Simulation summary

transition-state theory on RPBE//r²SCAN+rVV10 run on low-cristobalite SiO2(101) carrying 4.9 single (Q³) SiOH groups per 100 Å², reaction O-Zr(MeCp)2(OMe)* + H2O → O-Zr(MeCp)2(OH)* + MeOH (co-reactant's ligand exchange; following O-H* + Zr(MeCp)2Me(OMe) → O-Zr(MeCp)2(OMe)* + CH4; the grafted Zr is bonded to one O of the surface), 1.63 nm² cell (remark: r2SCAN+rVV10 missed its lab check on barriers; a higher saddle may lie on the way) finished: decadic logarithm of the rate of passage over the barrier (s⁻¹ per empty site) starting from gas at 1 Torr and 100 °C = -7.3, decadic logarithm of the rate of passage over the barrier (s⁻¹ per empty site) starting from gas at 1 Torr and 200 °C = -5.4, decadic logarithm of the rate of passage over the barrier (s⁻¹ per empty site) starting from gas at 1 Torr and 300 °C = -4.2, decadic logarithm of the rate of passage over the barrier (s⁻¹ per empty site) starting from gas at 1 Torr and 400 °C = -3.3